compound  space group  theory  density ρ [g cm⁻³]  energy above the convex hull of competing phases [meV per atom]  atomisation energy per atom [eV per atom]  electronic density of states at the Fermi level N(EF) [per eV per atom]
GaAg3I4  P1, no. 1  r²SCAN+rVV10  5.77  43  2.61  0.05